Computed values

Within r2SCAN, wz-Al₀.₆₇Sc₀.₃₃N with a cation-site Ga concentration of 8.33% ((0001) film, -2% biaxial strain, one Al₂₈Sc₁₆Ga₄N₄₈ SQS) (remark: the same calculation in r2SCAN+rVV10 missed its lab check) is found to have a thickness-mode electromechanical coupling coefficient kt² of 8.9 %.